{"formula": "NV⁻ in diamond at (+1, +1, +1)% strain", "xc": "PBE spin-spin tensor", "zero-field splitting D [MHz]": 2896}